[r2SCAN on r2SCAN+rVV10 geometries] hydroxylated anatase TiO2(001) surface (4.7 terminal OH/nm²), I atom (bonded to Hf, and to Ti of the surface; one of 3 alike) of intact adsorbed HfI4, θ = 0.78 nm⁻² (remark: the real surface's full reconstruction is left out): Bader charge of I (ground state) = -0.57 e, Bader charge of I (with the core hole, counting its charge) = 0.06 e, adsorbate's gain of Bader electrons with the core hole (which overstates the charge transfer) = 0.24, range of the initial-state I 3d5/2 shifts over the like atoms (highest less lowest) = 0.16 eV
[PBEsol on r2SCAN geometries] columbium carbide (Fm-3m), Ag diffusion via vacancies, substitutional on the Nb site, paired with V_Nb (remark: not checked against measurements; the ideal crystal is unstable in this method; the host rearranges differently round the pair and the lone vacancy): solute-vacancy binding energy (positive if they attract) = 0.55 eV